Simulation summary

compound  system  functional  remark  result
on Mo(111), the step Mo(cyclo-CCHCHCHCH)(a) → Mo(a) + cyclo-CCHCHCHCH(a)  -  r2SCAN+rVV10//rev-vdW-DF2  this method puts whole depositions too far uphill  reaction energy (each species adsorbed separately) 0.27 eV
monoclinic (P21/c) Hf0.5Zr0.5O2 with Dy on 6.25% of the cation sites and compensating vacancies on 1.56% of the O sites  stress-free, one quasi-random Hf15Zr15Dy2O63 cell  r2SCAN+rVV10  -  mean Born effective charge of Dy 3.92 e; mean Born effective charge of Hf 5.14 e; mean Born effective charge of Zr 5.23 e; mean Born effective charge of O -2.59 e
A-type La2O3  point defect V_O, O site in a shell of 6 La, mean radius 2.73 Å, charge states 0 and -1 with net moments of 0 μB and 1 μB respectively  DFT-HSE06  one charge is never the lowest (negative U); from an extrapolated curve; such values missed their lab check  relaxation energy (charge -1, from the geometry of charge 0) 0.85 eV; Huang Rhys factor (charge -1, from the geometry of charge 0) 25
Co substitution for Cu at the (112)[1-10] symmetric tilt GB in CuAl2 (θ phase)  area per solute atom of 0.83 nm²  DFT-PBEsol  not checked against measurements; the fracture surfaces are metastable  Rice-Wang change in the work of separation per solute atom (negative if embrittling) (solute at its most stable site on either fracture surface) 0.55 eV
gas-phase dissociation ZrCl2(NMe2)⁻ → ZrCl2⁻ + NMe2  -  ωB97M-V//ωB97X-D3(BJ)  not checked against measurements  dissociation energy at 0 K 3.36 eV
isolated system of one neutral oxygen atom and one neutral potassium atom  classical trajectories on the repulsive branch of the lowest potential curve found, at the stated c.m. energy  scalar-relativistic r2SCAN  not checked against measurements  momentum-transfer cross section (at 100 eV) 2.07 Å²; momentum-transfer cross section (at 300 eV) 1.22 Å²; momentum-transfer cross section (at 1000 eV) 0.546 Å²; momentum-transfer cross section (at 3000 eV) 0.216 Å²
sinoite (Si2N2O)  O_N-H_i associate, charge 0, atom: O with 2 Si at 1.63 Å, part of the defect  HSE06 ΔSCF on r2SCAN geometries  such values missed their lab check  core-level O 1s binding-energy shift (relative to the perfect crystal) 0.26 eV
amorphous In-Ga-Zn-O (In:Ga:Zn = 1:3:6)  O vacancy (charge +1; the missing O was bonded to 2 Ga and 2 Zn; nearest metals Ga at 1.8 Å, Zn at 1.9 Å, Ga at 2.4 Å, Zn at 2.4 Å and Ga at 3.5 Å)  DFT-r2SCAN  not checked against measurements; a learned potential made the glass; this form is never the stable one in HSE06  standard deviation of the whole ESR pattern from In, Ga and H hyperfine splittings 100.1 mT; standard deviation of the whole ESR pattern from In, Ga and H hyperfine splittings (without the nucleus that adds most) 2.9 mT; participation ratio of the spin (as a share of a cell of about 150 atoms) 0.037